According to DFT-r2SCAN, AgAu2TeSe3Br (No. 8) has an average bond length from Ag to its 4 closest atoms of 2.752 Å and an average bond length from Au to its 4 closest atoms of 2.682 Å.
At the DFT-r2SCAN level, CuAgGeSeTe2 (P21) shows an average bond length from Ag to its 4 closest atoms of 2.760 Å and an average bond length from Cu to its 4 closest atoms of 2.521 Å.
According to DFT-r2SCAN, Ag2HgGeSe3Te (No. 8) has an average bond length from Ag to its 4 closest atoms of 2.672 Å.
According to DFT-HSE06, Sr2Y2AgAuSe2Te4 (No. 38) has an average bond length from Ag to its 4 closest atoms of 2.720 Å.